First-principles data

O vacancy with 2 F added, near the interface between amorphous HfO<sub>2</sub> and the amorphous SiO<sub>2</sub> beneath it (model 2), within non-crystalline HfO<sub>2</sub>, 1.0 Å from interface no. 1
functional: HSE06
remark: one site in one model; not checked against measurements
E<sub>b</sub> relative to 2 free F atoms (positive if bound), at fixed charge q = 0: 12.20 eV
E<sub>bind</sub>(2 F) referenced to free atoms, positive for binding, at E<sub>F</sub> = E<sub>C</sub> of a-HfO<sub>2</sub>: 12.20 eV

missing sulfur atom with 2 added fluorine atoms near the monolayer-MoS<sub>2</sub>/amorphous-HfO<sub>2</sub> interface, z = 1.5 Å into the MoS<sub>2</sub> monolayer, with z = 0 at interface 1
functional: HSE06+D3(BJ)
remark: one site in one model; the defect moves or rebonds away from this site; includes a wider rearrangement of the stack; not checked against measurements
binding energy (positive if bound) relative to 2 free F atoms (Fermi level at the VBM of monolayer MoS2): 8.70 eV

V_O + 2F defect close to the interface of SiO<sub>2</sub> on the polar faces of Al<sub>0.25</sub>Ga<sub>0.75</sub>N, 1.0 Å into amorphous SiO<sub>2</sub> from interface 1 (metal-polar Al<sub>0.25</sub>Ga<sub>0.75</sub>N(0001)/SiO<sub>2</sub>)
functional: HISS
remark: one site in one model; includes a wider rearrangement of the stack; not checked against measurements
binding energy of 2 F atoms with respect to free atoms, positive for bound, Fermi level at the Al<sub>0.25</sub>Ga<sub>0.75</sub>N valence-band edge: 6.38 eV
dissociation energy into 2 free F atoms, Fermi level at midgap of Al<sub>0.25</sub>Ga<sub>0.75</sub>N: 10.98 eV